DFT results

MACE-MPA-0 (machine-learned potential) run on O8SiSnZn4 (P2/m) finished: lowest Γ-point phonon frequency excluding acoustic modes (imaginary reported as negative) = -33.87 cm⁻¹
DFT-LDA run on GaInN5Y3 (R3m) finished: lowest Γ-point phonon frequency excluding acoustic modes (imaginary reported as negative) = 59.31 cm⁻¹
SevenNet-l3i5+D3(BJ) (machine-learned potential) run on AlGaS6Sc2 (Cm) finished: lowest Γ-point phonon frequency excluding acoustic modes (imaginary reported as negative) = 61.17 cm⁻¹
GFN1-xTB (tight binding) run on GeSi (I-4m2), +2% [110] uniaxial strain finished: lowest Γ-point phonon frequency excluding acoustic modes (imaginary reported as negative) = 73.18 cm⁻¹
r²SCAN run on C40 chromium disilicide finished: lowest Γ-point phonon frequency excluding acoustic modes (imaginary reported as negative) = 210.5 cm⁻¹
GGA-PBEsol run on marcasite-type RuSb2 (Pnnm) finished: lowest Γ-point phonon frequency excluding acoustic modes (imaginary reported as negative) = 88.60 cm⁻¹
PBE+D3 run on Al2GaP3 (P3m1) finished: lowest Γ-point phonon frequency excluding acoustic modes (imaginary reported as negative) = 97.65 cm⁻¹
PET-OMat-S (machine-learned potential) run on Mo2NbO10Ru (P4mm) finished: lowest Γ-point phonon frequency excluding acoustic modes (imaginary reported as negative) = 90.84 cm⁻¹
DFT-LDA run on NaO (sodium peroxide) (P4_2/mmc) finished: lowest Γ-point phonon frequency excluding acoustic modes (imaginary reported as negative) = -791.7 cm⁻¹
PBEsol+D4 run on trigonal Te (P3121), -1.5% uniaxial strain along [1-100] finished: lowest Γ-point phonon frequency excluding acoustic modes (imaginary reported as negative) = 78.45 cm⁻¹
rev-vdW-DF2 run on γ-GaSe (R3m) finished: lowest Γ-point phonon frequency excluding acoustic modes (imaginary reported as negative) = 53.50 cm⁻¹
PET-OMAD-S (machine-learned potential) run on AlGaSb2 (P3m1), (10-10) biaxial strain, ε = -0.5% finished: lowest Γ-point phonon frequency excluding acoustic modes (imaginary reported as negative) = 29.46 cm⁻¹
GGA-PBE run on GaInS2, nanosheet finished: lowest Γ-point phonon frequency excluding acoustic modes (imaginary reported as negative) = 54.05 cm⁻¹
PET-MAD-S 1.6 (machine-learned potential) run on Zr3CN (R-3) finished: lowest Γ-point phonon frequency excluding acoustic modes (imaginary reported as negative) = 160.0 cm⁻¹
MACE-MPA-0 (machine-learned potential) run on rocksalt lanthanum arsenide, (001) biaxial strain, ε = -3% finished: lowest Γ-point phonon frequency excluding acoustic modes (imaginary reported as negative) = 105.4 cm⁻¹
GGA-PBE run on CdSiCS (P3m1), -0.5% uniaxial strain along [0001] finished: lowest Γ-point phonon frequency excluding acoustic modes (imaginary reported as negative) = 81.58 cm⁻¹